DFT results

Q: What does PBEsol with a finer k-mesh on r²SCAN+rVV10 geometries give for a shorted capacitor of polar (Pca21) Hf0.5Zr0.5O2 (001) between O-ended RuO2(100) electrodes (8 cation planes thick, ordered alloy, rutile RuO2 strained to fit the film, abrupt single-domain model, polarization counted from cubic fluorite, with 1/2 O removed for each outermost cation at its top interface, polarized away from the top interface) (remark: not checked against measurements; an energy is sensitive to spin; the reference film became distorted at an interface; includes any change in the interface's reconstruction)?
A: The energy relative to the stoichiometric interface (O<sub>2</sub> reference at 0 K, uncorrected) is 2.28 eV per O removed.